DFT results

According to r²SCAN, SrZr(BO3)2 [R-3] has a G of 48 GPa and an elastic modulus of 127 GPa.